bixbyite indium(III) oxide (space group Ia-3), nitrogen replacing oxygen next to tin replacing indium, ground-state configuration in each charge state
functional: hybrid DFT (HSE06)
remark: not checked against measurements
relaxation volume (charge 0): -0.3 Å³
slope of the formation energy with tensile biaxial strain in the (001) plane (charge 0, minimum over orientations): 1 meV/%
slope of the formation energy with tensile biaxial strain in the (001) plane (charge 0, maximum over orientations): 5 meV/%
slope of the formation energy with tensile strain under uniaxial stress along [110] (charge 0, minimum over orientations): -7 meV/%
slope of the formation energy with tensile strain under uniaxial stress along [110] (charge 0, maximum over orientations): 7 meV/%

monoclinic zirconium dioxide, calcium replacing zirconium next to titanium replacing zirconium, ground-state configuration in each charge state
functional: DD-r2SCAN
remark: the pair may not be bound; the supercell may bias an open shell's anisotropy; not checked against measurements
lowest principal value of the elastic dipole (positive if it expands the crystal) (charge -3, Fermi level at the valence band top): 4.9 eV
middle principal value of the elastic dipole (positive if it expands the crystal) (charge -3, Fermi level at the valence band top): 5.3 eV
highest principal value of the elastic dipole (positive if it expands the crystal) (charge -3, Fermi level at the valence band top): 20.3 eV

reaction Ru(cymene)(chd)* + O* → Ru(cyclo[C(CH(CH3)2)CHCHC(CH2)CHCH])(chd)* + OH* on Ru(0001) precovered with 5.0 O per nm², 1.59 nm² cell, chd: 1,3-cyclohexadiene, cymene: p-cymene
functional: r2SCAN+rVV10//rev-vdW-DF2
remark: the same calculation in rev-vdW-DF2 missed its lab check on clean surfaces' barriers
activation barrier from the separately adsorbed reactants: 1.35 eV

w-AlN with Mg at 6.25% of the metal sites and charge-balancing vacancies at 2.08% of the N sites, fully relaxed, one Al45Mg3N47 SQS, uniform switching through the layered hexagonal (P6_3/mmc) structure
functional: DFT-PBEsol
remark: not checked against measurements
switching barrier: 142.6 meV per formula unit
energy of the reversed state relative to the start, with the dopants left in place: 2.5 meV per formula unit

alpha-quartz silica, fluorine replacing oxygen next to hafnium replacing silicon, N↑ − N↓ equivalent to 0 μB at q = +1 and 1 μB at q = 0, higher-lying local minimum at q = 0
functional: DFT (r2SCAN)
remark: it has rearranged away from the named sites; one charge is never the lowest (negative U); such energies were too low in their lab check
vertical photoionization energy (electron release from charge 0): 3.08 eV
vertical emission energy if radiative (hole capture at charge 0): 3.53 eV

SiH2(NEt2)2 adsorbed on bare β-Ga2O3(010), associative (non-dissociative) adsorption at 0.49 nm⁻²
functional: RPBE-D3//r2SCAN+rVV10
remark: not checked against measurements; partly dissociated, with a bond stretched by over 18%; the surface is metastable, as it has a lower form; at best metastable, as a reacted form is lower in r2SCAN+rVV10
adsorption energy (negative if bound): -2.38 eV

rutile titanium dioxide (space group P4_2/mnm), iridium replacing titanium, charge 0, spin 1/2, about C2h symmetry, nucleus: O with 2 Ti at 1.91 to 1.95 Å and 1 Ir at 2.02 Å, 2.02 Å from the atom with the most spin, mean of 2 alike
functional: hybrid DFT (HSE06)
isotropic ¹⁷O hyperfine coupling a: -0.62 MHz
axial ¹⁷O hyperfine coupling b (A∥ = a + 2b): -1.42 MHz
quadrupole coupling eQVzz/h of ¹⁷O: -5.15 MHz
field-gradient asymmetry η: 0.52
net spin on the atom (in its Voronoi cell): 0.003 electrons
net p spin on the atom (in its PAW sphere): 0.002 electrons

inward diffusive transport of F at the mixed Al–Co termination of CoAl(110), θ_F = 4.4 nm⁻² (3 atoms/cell), least-bound adatom, IS: lowest on-surface minimum, FS: lowest subsurface minimum at depth ≤ 2.15 Å, rest of the adlayer still adsorbed
functional: r2SCAN+rVV10 on rescaled rev-vdW-DF2 geometries
remark: not checked against measurements; the slab may have a lower magnetic state
overall barrier (without zero-point energy): 4.92 eV

aluminum nitride, lithium replacing aluminum, spin state with total moment 1 μB for defect charge -1 and 0 μB for defect charge -2
functional: hybrid DFT (HSE06)
remark: such energies were too low in their lab check
vertical emission energy if radiative (electron capture at charge -1): 2.91 eV
vertical photoionization energy (electron release from charge -2): 4.53 eV
vertical emission energy if radiative (hole capture at charge -2): 1.07 eV
vertical photoionization energy (hole release from charge -1): 2.69 eV

SiO2-on-Si3N4 structure, N atom (bonded to 2 Si at 1.61 Å with an angle of 122°; 3.3 Å from the defect's centre; 6.4 Å into the amorphous Si3N4 from the other interface) at interstitial Si (charge -2; 5.8 Å into the amorphous Si3N4 from the interface) in a stack
functional: PBEsol ΔSCF on HSE06 geometries
remark: atoms' shifts narrowly missed their lab check; one small model of the interface; includes a wider rearrangement of the stack; a bond of the stack has broken
core-level N 1s binding-energy shift (relative to the same atom without the defect): -3.08 eV
initial-state part of the N 1s shift (relative to the same atom without the defect): -2.57 eV
final-state (screening) part of the N 1s shift (relative to the same atom without the defect): -0.51 eV

clean c-TaN(100) with a distorted structure, C atom (bonded to H and 2 C, and to Ta of the surface; C-C 1.39 to 1.52 Å, C-surface Ta 2.47 Å) of intact adsorbed Ru(EtCp)2, θ = 0.65 nm⁻²
functional: RPBE ΔSCF on r2SCAN+rVV10 geometries
remark: its lab check passed, but had no case like this; the thin slab distorts; the surface is metastable, as it has a lower form; a lower magnetic state wasn't used; partly dissociated, with a bond stretched by over 18%; the slab is probably too thin, so it may be 0.4 eV off; a bond of the surface opens
core-level C 1s binding energy (from the Fermi level, calibrated to one measured line): 283.98 eV

zinc oxide, lithium replacing zinc next to lithium replacing zinc, charge -1, spin 1/2, about C1 symmetry, nucleus: O with 3 Zn at 1.93 to 1.94 Å and 1 Li at 1.95 Å, 3.0 Å from the atom with the most spin
functional: hybrid DFT (HSE06)
net p spin on the atom (in its PAW sphere): 0.031 electrons

elementary step CH3C(CH)OH* + * → CH3C(CH)O* + H* on Ir(100)
functional: rev-vdW-DF2
remark: this method missed its lab check
activation barrier from the adsorbed reactant: 0.44 eV

tetragonal rutile tin dioxide, nitrogen replacing oxygen next to nitrogen replacing oxygen, charge +1, spin 1/2, about C1 symmetry, nucleus: O with 3 Sn at 2.06 Å, 3.73 Å from the atom with the most spin
functional: r2SCAN on HSE06 geometries
remark: this charge is never the stable one
quadrupole coupling eQVzz/h of ¹⁷O: 6.42 MHz
net spin on the atom (in its Voronoi cell): 0.018 electrons

Si substituting for Ti at the Σ5 (310)[001] symmetric tilt grain boundary in rock-salt TiN, 1 solute atom per 0.57 nm²
functional: DFT (r2SCAN)
remark: not checked against measurements
Rice-Wang change in the work of separation per solute atom (negative if embrittling) (solute left where the cleavage finds it): 0.04 eV
change in the work of separation per area (solute left where the cleavage finds it): 0.01 J/m²
free-surface segregation energy from a substitutional site in bulk TiN (negative if bound) (solute left where the cleavage finds it): -0.42 eV

gaseous PO(OH)2, name: dihydroxooxophosphorus
functional: binary-encounter-Bethe (BEB) theory on G0W0 levels//ωB97X-D3(BJ)
remark: not checked against measurements
electron-impact ionization rate coefficient (Maxwellian electrons, kT = 2 eV): 1.1e-16 m³/s
electron-impact ionization rate coefficient (Maxwellian electrons, kT = 3 eV): 1e-15 m³/s
electron-impact ionization rate coefficient (Maxwellian electrons, kT = 5 eV): 7.9e-15 m³/s
electron-impact ionization rate coefficient (Maxwellian electrons, kT = 10 eV): 4.7e-14 m³/s

trigonal Cu2Al3 (space group P-3m1), freestanding 2.99-nm-thick (0001)-oriented thin film, 30-atomic-layer slab, Al-terminated on both sides, unrelaxed spacing of 0.95 Å to the subsurface Cu layer
functional: PBEsol on rescaled r2SCAN geometries
remark: this method missed its lab check on elements' work functions; run without spin, though it may be magnetic
work function: 4.31 eV

amorphous InZnO_x (In/Zn = 1/5), O atom (bonded to 1 In and 3 Zn at 1.91 to 2.22 Å) (the higher in coupling of 2 such), defect-free, melt-quenched sample 4
functional: LAK on r2SCAN geometries
remark: such values missed their lab check; a learned potential made the glass
quadrupole coupling C_Q of ¹⁷O: 3.44 MHz

trigonal diniobium nitride (space group P-31m), migration of the antimony interstitial
functional: optB86b-vdW on r2SCAN geometries
remark: not checked against measurements; a lower, disordered structure isn't counted
migration barrier (within the (001) plane): 0.68 eV
migration barrier (in all three dimensions): 2.04 eV
solution energy at the highest saddle (against bulk Sb): 8.62 eV
energy of the true interstitial above the lowest form, where it takes a host atom's site: 0.22 eV
migration barrier as a true interstitial, never resting on a host atom's site: 0.46 eV

gaseous MoO2Cl2(OH2), name: aquadichlorodioxomolybdenum
functional: binary-encounter-Bethe (BEB) theory on Hartree-Fock orbitals with an ωB97M-V threshold
remark: not checked against measurements
total electron-impact ionization cross section at 12 eV: 0.0316 Å²

amorphous InGaO_x (In/Ga = 1/1), O atom (neighbours Ga at 1.87 Å (which has 4 O), In at 2.22 Å (6 O), In at 2.23 Å (5 O), In at 2.45 Å (6 O)), no defects, quench #5, broadening = 1 eV, energy calibrated to expt. ZnO peak
functional: r2SCAN with half a core hole
remark: not checked against measurements; a learned potential made the glass
peak cross-section of the O K-edge absorption (1st of 4 peaks): 0.87 Mb
peak cross-section of the O K-edge absorption (2nd of 4 peaks): 1.01 Mb
peak cross-section of the O K-edge absorption (3rd of 4 peaks): 1.05 Mb
peak cross-section of the O K-edge absorption (4th of 4 peaks): 0.46 Mb

Cl-substituted CdTe (F-43m, 1.56% Cl occupancy on the Te site, 2.3×10²⁰ cm⁻³), without spin-orbit coupling, r2SCAN+rVV10 cell size and shape kept as before doping, periodically spaced neutral dopants
functional: DFT (r2SCAN)
remark: not checked against measurements
Fermi level above the conduction band edge (undoped host with as many electrons in rigid bands): 0.777 eV
density of states at the Fermi level (undoped host with as many electrons in rigid bands): 7.1e+20 per eV per cm³

third transition state for Si–N bond breaking in silicon nitride wet etching by aqueous H3PO4 (cluster model SiF3-NHSi(NH2)3), 3 further explicit waters, etchant at 1 mol/L, associative path; at this point: Si-N breaks
functional: B3LYP-D4/C-PCM
Si-N distance (bond to the leaving group): 2.777 Å
magnitude of the imaginary frequency: 39 cm-1

a Si dangling bond (backed by three N) with As in place of the Si near the interface of Si3N4 on the polar faces of GaN, 1.0 Å into the amorphous Si3N4 from interface 2, the N face, (000-1), of GaN against Si3N4
functional: HISS
remark: one site in one model; includes a wider rearrangement of the stack; the same calculation in HSE06 missed its lab check
transition level above valence band of GaN (0/-2): 3.75 eV